Crystal	System	Method	Remark	net Bader charge of the silicon atom under attack [e]	Leaving O Bader charge [e]	Partial charge (Bader) on the molecule's Cl [e]	Bader charge on the transferred H atom [e]
densified amorphous SiO2	reaction Si-O + HCl → Si-Cl + H-O of one molecule with one Si-O bond, at one 1.62 Å bond picked as typical, with the attacked Si bonded to 4 O, and the leaving O to 2 Si at an angle of 137° to the bond, in the product	r2SCAN+rVV10	the glass is a bond-switching model	3.20	-1.46	-0.74	0.65
MgSiO₃ glass	reaction Si-O + HCl → Si-Cl + H-O of one molecule with one Si-O bond, at one 1.55 Å bond picked for a low transition state, with the attacked Si bonded to 4 O, and the leaving O to 1 Si and 1 Mg at an angle of 151° to the bond, in the product	r2SCAN+rVV10	a learned potential made the glass; other bonds change too; the molecule falls apart with no barrier; the attacked bond doesn't fully break	3.21	-1.49	-0.80	0.65